Calculated properties

Compound & Space group & System & Theory & Result \\
\hline
tetragonal LaCuAl3 & I4mm, #107 & on the lattice of LaAuAl3 & SevenNet-0 (machine-learned potential) & lowest optical-branch frequency at the BZ center (negative for an imaginary mode) 75.04 1/cm \\
niobium diselenide (NbSe2) & - & nanosheet, +0.5% biaxial strain in its plane & DFT-LDA & lowest optical-branch frequency at the BZ center (negative for an imaginary mode) 126.1 1/cm \\
tetragonal ordered Zr0.5Hf0.5N & P4/mmm, #123 & on the lattice of ZrTiN2 & GGA-PBEsol & lowest optical-branch frequency at the BZ center (negative for an imaginary mode) 191.4 1/cm \\
orthorhombic Pb2PdO3 & Immm, #71 & - & GGA-PBE & lowest optical-branch frequency at the BZ center (negative for an imaginary mode) -173.3 1/cm \\
rhombohedral Li2NbBiO6 & R-3, #148 & -3% biaxial strain in the (11-20) plane, other dimensions held & PET-MAD-S 1.6 (machine-learned potential) & lowest optical-branch frequency at the BZ center (negative for an imaginary mode) 33.73 1/cm \\
cubic Li3Ag & Fm-3m, #225 & - & PET-OMat-S (machine-learned potential) & lowest optical-branch frequency at the BZ center (negative for an imaginary mode) 162.4 1/cm \\
hexagonal InCuAl2O4 & P-6m2, #187 & - & r2SCAN meta-GGA & lowest optical-branch frequency at the BZ center (negative for an imaginary mode) 61.89 1/cm \\
rocksalt tin antimonide & Fm-3m, #225 & +2.4% biaxial strain in the (001) plane & r2SCAN+rVV10 & lowest optical-branch frequency at the BZ center (negative for an imaginary mode) 16.46 1/cm \\
LiBiF6 & R-3 & - & GGA-PBEsol & lowest optical-branch frequency at the BZ center (negative for an imaginary mode) 97.92 1/cm; direction-averaged optical dielectric constant 2.457; n∞ (orientational average) 1.567; extraordinary minus ordinary refractive index 0.006 \\
orthorhombic ordered Si0.5Sn0.5 & Pmma, #51 & -1% uniaxial strain along [010] & GFN1-xTB (tight binding) & lowest optical-branch frequency at the BZ center (negative for an imaginary mode) 18.38 1/cm \\
trigonal InAl2Sb3 & P3m1, #156 & +0.5% uniaxial strain along [0001] & SevenNet-l3i5 (machine-learned potential) & lowest optical-branch frequency at the BZ center (negative for an imaginary mode) 32.12 1/cm \\
LiPtIn2 & Fm-3m & - & PET-MAD-S 1.6 (machine-learned potential) & lowest optical-branch frequency at the BZ center (negative for an imaginary mode) 107.1 1/cm \\